Calculated properties

compound & system & method & remark & Zr 3d5/2 binding energy shift relative to the substrate peak [eV] & Zr 3d5/2 initial-state shift vs. the substrate line [eV] & core-hole screening contribution to the Zr 3d5/2 BE shift relative to the substrate signal [eV] \\
\hline
pristine monoclinic ZrO$_{2}$($\bar{1}$11) & surface Zr atom (bonded to H and 6 O; 0.8 Å below the adsorbate-free surface's top heavy atom) beside reacted SiH4 (split into SiH3 (on O) and H (on Zr)), adsorbate coverage of 0.75 per nm² & r2SCAN ΔSCF on r2SCAN+rVV10 geometries & its lab check passed, but had no case like this; other products may be lower; less sure for a transition metal in a compound & -0.53 & -0.58 & 0.05 \\